Calculated properties

bare Ru(0001), reaction HfCl4 → HfCl4* (between the inhibitors) at a full inhibitor layer of (dimethylamino)dimethyl(octyl)silane (bound by SiMe2(nOct)(NMe2) → SiC12H28N* + ½ H2; 1.9 per nm²), 1.57 nm² cell, gas at 10 Pa
functional: transition-state theory on r²SCAN+rVV10
remark: not checked against measurements; from a constrained structure, not a true saddle; the inhibitors move aside, over an unknown barrier; the top may be a constrained point on the way into the layer; with estimated vibrations
Arrhenius activation energy of the reaction from the adsorbed state at 250 °C: 0.10 eV
log10 of the pre-exponential factor for the reaction from the adsorbed state in s⁻¹ at 250 °C: 12.1
common logarithm of the forward reaction rate coefficient (per second, from the adsorbed state) at 250 °C: 11.1
log10 of the rate constant of the reverse reaction in s⁻¹ at 250 °C: -6.6
log10 of the reaction probability per impingement at T = 250 °C: -0.9

amorphous HfO2 film surface with an areal OH density of 6.7/nm², reaction O-H* + ZrCl4 → O-ZrCl3* + HCl at a full inhibitor layer of aniline (bound by aniline + OH* → C6H6N* + H2O; 4.2 per nm²), surface cell area 1.19 nm², p = 10 Pa
functional: transition-state theory on r²SCAN+rVV10
remark: not checked against measurements; one patch of a glass that a learned potential made; with estimated vibrations
Arrhenius activation energy of the reaction from the adsorbed state at 250 °C: 1.21 eV
log10 of the pre-exponential factor for the reaction from the adsorbed state in s⁻¹ at 250 °C: 13.1
common logarithm of the forward reaction rate coefficient (per second, from the adsorbed state) at 250 °C: 1.5
log10 of the rate constant of the reverse reaction in s⁻¹ at 250 °C: 1.5
log10 of the reaction probability per impingement at T = 250 °C: -11.0

bare Cu(111) surface, reaction [C6H6O3P]* + HfCl4 → Cl* + [C6H6O3P]HfCl3* at a full inhibitor layer of phenylphosphonic acid (bound by PhPO3H2 → PC6H6O3* + ½ H2; 4.7 per nm²), surface cell area 1.48 nm², p = 10 Pa
functional: transition-state theory on optB88-vdW//r²SCAN+rVV10
remark: not checked against measurements; a higher saddle may lie on the way; from a constrained structure, not a true saddle; includes a rearrangement of the surface; with estimated vibrations
Arrhenius activation energy of the reaction from the adsorbed state at 250 °C: 1.29 eV
common logarithm of the forward reaction rate coefficient (per second, from the adsorbed state) at 250 °C: 0.3
log10 of the rate constant of the reverse reaction in s⁻¹ at 250 °C: 8.6
log10 of the forward turnover frequency in s⁻¹ at 250 °C, neglecting the reverse reaction: -8.2

clean (100) surface of TiN, reaction RuCpEt(CO)2 → Ru(C5H5)(CO)2* + Et* (RuCpEt(CO)2 = dicarbonyl(cyclopentadienyl)(ethyl)ruthenium), surface cell area 1.16 nm², p = 10 Pa
functional: transition-state theory on r²SCAN+rVV10
remark: this method missed its lab check on sticking probabilities; a structure isn't fully relaxed
Arrhenius activation energy of the reaction from the adsorbed state at 250 °C: 1.43 eV
log10 of the pre-exponential factor for the reaction from the adsorbed state in s⁻¹ at 250 °C: 15.3
common logarithm of the forward reaction rate coefficient (per second, from the adsorbed state) at 250 °C: 1.5
log10 of the rate constant of the reverse reaction in s⁻¹ at 250 °C: -6.0
log10 of the reaction probability per impingement at T = 250 °C: -1.4